Task: estimate the RPBE on r2SCAN geometries result for silver diffusion via vacancies in tantalum monocarbide (Fm-3m) (Ta-substitutional, in a pair with V_Ta, rich limits at Δμ_i = 0 or zero vacancy formation energy, whichever is reached first, without other compounds) (remark: the same calculation in r2SCAN missed its lab check; diffusion in real samples may be far faster).
Answer: activation energy of diffusion with equilibrium vacancies (Ta-rich) 6.89 eV and activation energy of diffusion with equilibrium vacancies (C-rich) 6.47 eV